First-principles data

cubic perovskite BaZrO$_3$, gap: HSE06, wavelength: 589, thickness: 500 by r2SCAN with independent particles and HSE06's gap, at long wavelengths => static refractive index in the independent-particle approximation 2.03, static birefringence Δn (IPA) 0.000
(201) InSn$_2$S$_4$ surface (Cmmm) by r2SCAN+rVV10 => electron work function 4.82 eV